an O vacancy with 2 N in place of 2 O beside it near the interface of amorphous Al2O3 on amorphous InGa3Zn2O8, 0.3 Å into the amorphous InGa3Zn2O8 from interface 1 / TASK (remark: one site in one model; a metastable level in HSE06; the same calculation in HSE06 missed its lab check) / +1/0 trap level above the valence band edge of amorphous InGa3Zn2O8: 1.09 eV / -1/-2 trap level above the valence band edge of amorphous InGa3Zn2O8: 2.34 eV
oxygen-vacancy–nitrogen complex near the interface of an amorphous HfO2 film on amorphous InGa3Zn2O8, 2.5 angstroms inside the InGa3Zn2O8 (amorphous) from interface 1 / HISS (remark: one site in one model; the glass itself may hold the carrier; includes a wider rearrangement of the stack; its depth differs with its charge; the same calculation in HSE06 missed its lab check) / +4/+1 trap level above the valence band edge of amorphous InGa3Zn2O8: 2.85 eV